At the rVV10 level, ordered W$_{0.25}$Mo$_{0.75}$O$_{3}$ in Pm ((001) in-plane biaxial strain of -1.2%) (remark: doubtful) shows a theoretical VBM–CBM gap of 1.25 eV.